Q: What does LC-ωPBE-D3(BJ)/SMD//B3LYP-D4 give for hydrolytic Si–O bond cleavage in the hafnium silicate cluster SiF3-OHf(OH)3 with aqueous H3O⁺ as the acid (3 further explicit waters, etchant at 1 mol/L, associative path) (remark: this method missed its lab check; includes the metal's uptake of water; the metal may hold too few waters; forms with a further bridge, which can be much lower, were left out)?
A: The Gibbs free energy change from the separated reactants to the product complex at 25 °C is -36.8 kJ/mol.

Q: What does ωB97M-V/C-PCM//B3LYP-D4 give for Y–O bond rupture upon HF2⁻ attack on the Y-silicate model compound Y(OH)2(H2O)-OSi(OH)3 in aqueous media (3 further explicit waters, etchant at 1 mol/L, a path on which the metal first binds the new group) (remark: this method missed its lab check; includes the metal's uptake of water; the metal may hold too few waters; forms with a further bridge, which can be much lower, were left out)?
A: The Gibbs free energy change from the separated reactants to the product complex at 25 °C is -135.7 kJ/mol.

Q: What does PBE0-D3(BJ)/SMD//B3LYP-D4 give for Si–O bond rupture by aqueous H2F3⁻ attack on borosilicate glass modeled as the Si(OH)3–OB(OH)3⁻ cluster (3 further explicit waters, etchant at 1 mol/L, associative path) (remark: this method missed its lab check; continuum solvation is poor at so high a charge)?
A: The Gibbs free energy change from the separated reactants to the product complex at 25 °C is -13.3 kJ/mol.

Q: What does PBE0-D3(BJ)/SMD//B3LYP-D4 give for the aqueous cleavage of the Ge-Si bond of Ge(SiH3)(OH)2-SiH3 (a cluster model of SiGe) by OH⁻ (1 further explicit water, etchant at 1 mol/L, associative path) (remark: this method missed its lab check; with so few waters the separated reactants lie too high, so the etchant seems too reactive)?
A: The Gibbs free energy change from the separated reactants to the product complex at 25 °C is -21.5 kJ/mol.

Task: estimate the LC-ωPBE-D3(BJ)/SMD//B3LYP-D4 result for Si–O scission by H2F3⁻(aq) in Si(OH)3-OPO(OH)2 (PSG cluster model) (3 further explicit waters, etchant at 1 mol/L, associative path) (remark: this method missed its lab check).
Answer: Gibbs free energy change from the separated reactants to the product complex at 25 °C -33.4 kJ/mol

Task: estimate the LC-ωPBE-D3(BJ)/SMD//B3LYP-D4 result for the aqueous cleavage of the Si-As bond of SiH2(OH)-AsH2 (a cluster model of arsenic-doped silicon) by F⁻ with NH4⁺ (3 further explicit waters, etchant at 1 mol/L, its parts already together, associative path) (remark: this method missed its lab check).
Answer: Gibbs free energy change from the separated reactants to the product complex at 25 °C -31.2 kJ/mol

Q: What does PBE0-D3(BJ)/SMD//B3LYP-D4 give for aqueous Si–Ge hydrolysis (cluster: Si(GeH3)3-GeH3, model for: SiGe, reagent: H2O, assisting species: NH3) (3 further explicit waters, etchant at 1 mol/L, associative path) (remark: this method missed its lab check)?
A: The Gibbs free energy change from the separated reactants to the product complex at 25 °C is -2.6 kJ/mol.

Q: What does LC-ωPBE-D3(BJ)/SMD//B3LYP-D4 give for the aqueous cleavage of the Ge-O bond of Ge(OGeH3)2(OH)-OGeH3 (a cluster model of GeO2) by H3PO4 (3 further explicit waters, etchant at 1 mol/L, associative path) (remark: this method missed its lab check)?
A: The Gibbs free energy change from the separated reactants to the product complex at 25 °C is 16.4 kJ/mol.

Q: What does ωB97M-V/SMD//B3LYP-D4 give for the splitting of the Si–Si bond of the Si model cluster SiF3-SiF3 on reaction with the HF2⁻ anion under aqueous conditions (3 further explicit waters, etchant at 1 mol/L, associative path) (remark: this method missed its lab check)?
A: The Gibbs free energy change from the separated reactants to the product complex at 25 °C is -201.0 kJ/mol.

Q: What does ωB97M-V/C-PCM//B3LYP-D4 give for HF-mediated Zr–O bond scission in the ZrO2 model cluster Zr(OH)3-OZr(OH)3 in water (no further explicit waters, etchant at 1 mol/L, a path on which the metal first binds the new group) (remark: this method missed its lab check; includes the metal's uptake of water; the metal may hold too few waters; forms with a further bridge, which can be much lower, were left out)?
A: The Gibbs free energy change from the separated reactants to the product complex at 25 °C is -5.6 kJ/mol.

Q: What does PBE0-D3(BJ)/SMD//B3LYP-D4 give for the aqueous cleavage of the Si-O bond of Si(CH(CH3)2)(OH)2-OSiH3 (a cluster model of a low-k film or a silane's monolayer) by water (helped by H3PO4) (3 further explicit waters, etchant at 1 mol/L, associative path) (remark: this method missed its lab check)?
A: The Gibbs free energy change from the separated reactants to the product complex at 25 °C is 30.0 kJ/mol.

Task: estimate the r²SCAN-D4/SMD//B3LYP-D4 result for the aqueous cleavage of the Si-N bond of SiCl(OH)2-NHSiH3 (a cluster model of nitride with leftover Cl) by H2F3⁻ (3 further explicit waters, etchant at 1 mol/L, associative path) (remark: this method missed its lab check).
Answer: Gibbs free energy change from the separated reactants to the product complex at 25 °C -49.5 kJ/mol

Task: estimate the ωB97M-V/SMD//B3LYP-D4 result for OH⁻ attack on the Ge-Ge bond of Ge(OGeH3)2(GeH3)-GeH3 in aqueous solution (cluster model of native-oxide-covered germanium) (3 further explicit waters, etchant at 1 mol/L, associative path) (remark: this method missed its lab check).
Answer: Gibbs free energy change from the separated reactants to the product complex at 25 °C -2.0 kJ/mol

Task: estimate the ωB97M-V/C-PCM//B3LYP-D4 result for the HF2⁻/NH4⁺-driven aqueous cleavage of the Si-O bond in the SiO_xN_y model cluster Si(NH2)(OH)2-OSiH3 (3 further explicit waters, etchant at 1 mol/L, its parts already together, associative path) (remark: this method missed its lab check).
Answer: Gibbs free energy change from the separated reactants to the product complex at 25 °C -13.5 kJ/mol

Q: What does PBE0-D3(BJ)/SMD//B3LYP-D4 give for HF-mediated In–N bond scission in the InN model cluster InCl2(H2O)-NH2 in water (3 further explicit waters, etchant at 1 mol/L, a path on which the metal first binds the new group) (remark: this method missed its lab check; includes the metal's uptake of water; the metal may hold too few waters)?
A: The Gibbs free energy change from the separated reactants to the product complex at 25 °C is -3.2 kJ/mol.

Q: What does r²SCAN-D4/SMD//B3LYP-D4 give for the aqueous cleavage of the Si-Si bond of Si(OH)3-Si(SiH3)2GeH3 (a cluster model of SiGe) by water (3 further explicit waters, in pure water, associative path) (remark: this method missed its lab check)?
A: The Gibbs free energy change from the separated reactants to the product complex at 25 °C is -79.7 kJ/mol.